First-principles data

## W3MnIr4 (space group I4/mmm)
r2SCAN with spin–orbit coupling results
orbital moments (spins along [110], Mn): 0.040 μB

## Cu2CdSiSe2S2 (space group C2), Se vacancy
HSE06 results
transition level above valence band (+2/0): 0.24 eV
transition level below conduction band (+2/0): 1.62 eV
transition level above valence band (0/-1): 1.80 eV
transition level below conduction band (0/-1): 0.07 eV

## 1L GeSe/Ti(11-20) interface
r2SCAN+rVV10 results
remark: the sheet didn't stay whole
spacing: 0.903 Å

## orthorhombic Ti2Si (space group #62)
r2SCAN results
Curie Weiss temperature: 49 K